Calculated properties

With RPBE//rev-vdW-DF2, we obtain for RuH2(PF3)2/RuSi(110) (CsCl-type, Ru/Si-terminated) (remark: the same calculation in rev-vdW-DF2 missed its lab check) an E_form using solid Ru and HF, PH3 and H2 gases as references of -3.45 eV.

Calculations on Rh(111) slab carrying adsorbed Rh(cyclo[C(CH2)CHCHCHCH]) with optB88-vdW//rev-vdW-DF2 (remark: the same calculation in rev-vdW-DF2 missed its lab check) yield an energy of formation from Rh(s), CH4(g) and H2(g) of 5.75 eV.